Crystal; System; Functional; Calculated lowest direct bandgap [eV]
magnesium tin sulfide MgSnS₂; isolated sheet, +2% uniaxial strain along a shortest lattice vector; DFT-LDA; 1.697